Simulation summary

Cr_i in a-SiCN:H ([H] = 39 at.%), charge +3, Fermi level at mid-gap, mean over cells' lowest sites by PBEsol on r2SCAN geometries (remark: not checked against measurements; the glass is a bond-switching model; the glass settled further in some cells) => solution energy referenced to bulk Cr 6.26 eV, E<sub>sol</sub> vs. isolated Cr atom 1.52 eV
hexagonal ZrB<sub>2</sub> (zirconium diboride) (P6/mmm), B-site Bi (Bi<sub>B</sub>) by PBEsol on r2SCAN geometries (remark: not checked against measurements; may not be converged with the cell's size) => heat of solution of bismuth (references: bulk Bi and bulk B) 9.77 eV
excess Ni atom in non-crystalline Nb<sub>2</sub>O<sub>5</sub>, charge +2, Fermi level at mid-gap, mean over cells' lowest sites by DD-PBE0 on r2SCAN geometries (remark: not checked against measurements; a learned potential made the glass) => E<sub>sol</sub> vs. isolated Ni atom -5.78 eV
Pt_i in a-SiCN:H ([H] = 39 at.%), charge +3, Fermi level at mid-gap, mean over cells' lowest sites by DFT-r2SCAN (remark: not checked against measurements; the glass is a bond-switching model; charge or spin leaves the guest in some cells; the glass settled further in some cells) => solution energy referenced to bulk Pt 7.01 eV, E<sub>sol</sub> vs. isolated Pt atom 1.34 eV
cubic PtAl<sub>2</sub> (platinum dialuminide) (Fm-3m), Br interstitial defect (Br<sub>i</sub>), most stable site, Br takes a site of Pt and pushes that atom out, Br next to 8 Al and 1 Pt, host Pt displaced off the lattice sites, Br taken from Br2 gas by RPBE on rescaled r2SCAN geometries (remark: not checked against measurements; the lowest interstitial has a host atom off its site, which may take a high barrier to reach; in the undisturbed crystal it would dissolve less, bind to vacancies much more strongly and perhaps move faster) => solution energy E<sub>sol</sub> excluding zero-point energy 1.47 eV, solution energy including r2SCAN zero-point energy 1.48 eV
added Pt atom in a-SiN:H (H content 20 at.%), charge +3, Fermi level at mid-gap, mean over cells' lowest sites by HSE06 on r2SCAN geometries (remark: not checked against measurements; the glass is a bond-switching model; charge or spin leaves the guest in some cells; the guest binds to a flaw of the glass in some cells) => E<sub>sol</sub> vs. isolated Pt atom 0.87 eV
orthorhombic MoN (molybdenum mononitride) (Pnma), Fe interstitial defect (Fe<sub>i</sub>) by DFT-r2SCAN (remark: not checked against measurements; the perfect host can distort, which makes this less sure) => solution energy of Fe relative to bulk Fe 4.36 eV
hexagonal MoP (molybdenum phosphide) (P-6m2), Mo-site Na (Na<sub>Mo</sub>), rich limits set by the pure elements or spontaneous vacancies, ignoring other compounds by PBEsol on r2SCAN geometries (remark: not checked against measurements) => heat of solution of bulk sodium at the Mo-rich limit 2.83 eV, heat of solution of bulk sodium at the P-rich limit 1.31 eV
excess Ir atom in non-crystalline Al<sub>2</sub>SiO<sub>5</sub>, charge -1, Fermi level at mid-gap, mean over cells' lowest sites by PBEsol on r2SCAN geometries (remark: not checked against measurements; a learned potential made the glass) => solution energy referenced to bulk Ir 4.49 eV, E<sub>sol</sub> vs. isolated Ir atom -3.89 eV
TiSi2 (Cmcm), Mo on Si's site, the lowest of the inequivalent sites by optB86b-vdW on r2SCAN geometries (remark: not checked against measurements) => heat of solution of molybdenum (references: bulk Mo and bulk Si) 1.35 eV
cubic RuAl (ruthenium aluminide) (Pm-3m), Al-site Sb (Sb<sub>Al</sub>), rich limits set by the pure elements or spontaneous vacancies, ignoring other compounds by DFT-r2SCAN (remark: not checked against measurements) => heat of solution of bulk antimony at the Ru-rich limit -0.41 eV, heat of solution of bulk antimony at the Al-rich limit 1.02 eV
NiSi2 (Fm-3m), Rh on Si's site by optB86b-vdW on r2SCAN geometries (remark: not checked against measurements; may not be converged with the cell's size) => heat of solution of rhodium (references: bulk Rh and bulk Si) -0.89 eV
added W atom in organosilicate glass (SiCOH), methyl-to-silicon ratio 2:3, charge +2, Fermi level at mid-gap, mean over cells' lowest sites by PBEsol on r2SCAN geometries (remark: not checked against measurements; the glass is a bond-switching model) => solution energy referenced to bulk W 7.60 eV, E<sub>sol</sub> vs. isolated W atom -1.54 eV
orthorhombic ZrSi<sub>2</sub> (zirconium disilicide) (Cmcm), Si-site Cd (Cd<sub>Si</sub>), the lowest of the inequivalent sites by optB86b-vdW on r2SCAN geometries (remark: not checked against measurements) => heat of solution of cadmium (references: bulk Cd and bulk Si) 0.77 eV
tetragonal Al<sub>3</sub>Ru<sub>2</sub> (I4/mmm), Ru-site Re (Re<sub>Ru</sub>) by PBEsol on r2SCAN geometries (remark: not checked against measurements) => heat of solution of rhenium (references: bulk Re and bulk Ru) 1.79 eV
trigonal Nb<sub>2</sub>N (diniobium nitride) (P-31m), N-site Bi (Bi<sub>N</sub>), the lowest of the inequivalent sites, rich limits set by the pure elements or spontaneous vacancies, ignoring other compounds by RPBE on r2SCAN geometries (remark: not checked against measurements) => heat of solution of bulk bismuth at the Nb-rich limit 7.48 eV, heat of solution of bulk bismuth at the N-rich limit 9.91 eV
Ta2C (P-3m1), Zn on C's site, rich limits set by the pure elements or spontaneous vacancies, ignoring other compounds by PBEsol on r2SCAN geometries (remark: not checked against measurements) => heat of solution of bulk zinc at the Ta-rich limit 4.07 eV, heat of solution of bulk zinc at the C-rich limit 6.07 eV
cubic AuAl<sub>2</sub> (purple gold) (Fm-3m), Al-site Li (Li<sub>Al</sub>) by DFT-r2SCAN (remark: not checked against measurements) => heat of solution of lithium (references: bulk Li and bulk Al) 0.24 eV
an extra Y atom in amorphous SiOCN with 11% H, charge +3, Fermi level at mid-gap, mean over cells' lowest sites by PBEsol on r2SCAN geometries (remark: not checked against measurements; the glass is a bond-switching model; the glass settled further in some cells) => solution energy referenced to bulk Y 1.36 eV, E<sub>sol</sub> vs. isolated Y atom -3.26 eV
excess Ru atom in non-crystalline Sc<sub>2</sub>O<sub>3</sub>, charge +1, Fermi level at mid-gap, mean over cells' lowest sites by HSE06 on r2SCAN geometries (remark: not checked against measurements; a learned potential made the glass) => E<sub>sol</sub> vs. isolated Ru atom -2.95 eV
tetragonal MoSi<sub>2</sub> (molybdenum disilicide) (I4/mmm), Mo-site Sc (Sc<sub>Mo</sub>), rich limits set by the pure elements or spontaneous vacancies, ignoring other compounds by optB86b-vdW on r2SCAN geometries (remark: not checked against measurements; may not be converged with the cell's size) => heat of solution of bulk scandium at the Mo-rich limit 1.44 eV, heat of solution of bulk scandium at the Si-rich limit 0.06 eV
an extra Ag atom in amorphous SiOₓ with x = 1.5, charge 0, mean over cells' lowest sites by DD-PBE0 on r2SCAN geometries (remark: not checked against measurements; the glass is a bond-switching model; charge or spin leaves the guest in some cells) => E<sub>sol</sub> vs. isolated Ag atom -0.01 eV
hexagonal NbSi<sub>2</sub> (niobium disilicide) (P6<sub>2</sub>22), Ni interstitial defect (Ni<sub>i</sub>) by optB86b-vdW on r2SCAN geometries (remark: not checked against measurements) => solution energy of Ni relative to bulk Ni 0.84 eV
NbC (Fm-3m), La on Nb's site by PBEsol on r2SCAN geometries (remark: not checked against measurements; the ideal crystal is unstable in this method; may not be converged with the cell's size) => heat of solution of lanthanum (references: bulk La and bulk Nb) 4.14 eV